First-principles data

Calculations on PtCoB₂ in I4̄m2 (biaxially strained by +1% in the (001) plane) with PBE yield an a of 3.200 Å, a c-axis lattice parameter of 14.82 Å, a crystal density of 12.07 g/cm3, a mean NN distance of 1.996 Å, a d_min(Pt–first shell) of 2.302 Å and a maximum first-shell bond length around platinum of 2.808 Å.